First-principles data

Calculations on zinc-blende BePo (F-43m, cubic) (temperature: 600, bands: hse06, carriers: holes, doping: 19) with r2SCAN's bands fitted to HSE06's (without spin-orbit coupling) yield an input band gap at the HSE06 level of 2.24 eV.
With r2SCANh, we obtain for tetragonal Cd2SnSiP4 (I-4, tetragonal) a volume per atom of 23.2 Å³ per atom.
Calculations on Mg3ZnO4 (Pm-3m) with HSE06 hybrid DFT yield a computed electronic band gap of 4.28 eV.
Calculations on rhombohedral Ca2Cu7 (R-3m, rhombohedral) with r2SCAN meta-GGA yield a density of 6.27 g/cm^3, an energy above the convex hull of competing phases of 8 meV/atom, an E_coh of 3.60 eV per atom and a total DOS at the Fermi energy of 0.46 per eV per atom.
Calculations on triclinic Sb8Se3S9 (P-1, triclinic) with DD-r2SCANH with spin-orbit coupling yield a computed electronic band gap of 1.61 eV.
Calculations on tetragonal CuGa3P2Se2 (P-4m2, tetragonal) with HSE06 hybrid DFT yield a computed lowest direct bandgap of 1.55 eV, a computed band gap including spin-orbit coupling of 1.50 eV, a density of 4.81 g/cm^3 and an energy above the convex hull of competing phases of 9 meV/atom.
With r2SCAN+rVV10, we obtain for a (10-17)-oriented rhombohedral Pb2Sn2As3 surface (R-3m, rhombohedral) a work function Φ of 4.48 eV.
Calculations on monoclinic In2ZrSe3 (P2_1/m, monoclinic) with r2SCAN+rVV10 yield a heat of formation of -0.96 eV per atom.
With anisotropic Eliashberg theory in r2SCAN, we obtain for AlB2 (P6/mmm) an anisotropic Eliashberg T_c (r2SCAN, with any spin-orbit correction) of 4.2 K.
Calculations on rhombohedral Bi3ScS6 (R-3, rhombohedral) with HSE06 hybrid DFT yield a computed lowest direct bandgap of 2.36 eV and a computed band gap including spin-orbit coupling of 1.78 eV.
Calculations on Gd2W4O15 (P21/c) with r2SCAN meta-GGA (remark: the magnetic order is undecided) yield a net magnetic moment μ of 0.00 μB per atom.
Calculations on tetragonal CoRu8 (I4/mmm, tetragonal) with r2SCAN meta-GGA (remark: the magnetic order is undecided) yield a net magnetic moment μ of 0.25 μB per atom.
With r2SCAN+rVV10, we obtain for AgCd2InSe4 (Pmn21) a volume per atom of 28.0 Å³ per atom.
With HSEsol, we obtain for triclinic BaGa2SiSe6 (P1, triclinic) a net magnetic moment μ of 0.00 μB per atom.
With r2SCAN meta-GGA, we obtain for tetragonal VZnAl2 (P4/mmm, tetragonal) a net magnetic moment μ of 0.00 μB per atom.
Calculations on a (110)-oriented monoclinic Ba3O2Br surface (P2_1/m, monoclinic) with r2SCAN meta-GGA yield an E_surf of 0.30 J/m².